DFT results

Sc2Ni3Zn [#194] was studied in DFT (PBEsol), where its density of states within about 0.4 eV of the Fermi level equals 0.652 states/eV per atom, its shear modulus (Hill average) equals 56.68 GPa, its Young's modulus (Hill average) equals 149.9 GPa, its elastic constant C11 equals 240.9 GPa, its elastic constant C12 equals 76.49 GPa and its elastic constant C13 equals 96.49 GPa.